Computed values

## Na2LiBi3S6 (space group C2/m, monoclinic)
PBE results
average bond length from Na to its 6 closest atoms: 2.910 Å
average bond length from Li to its 6 closest atoms: 2.842 Å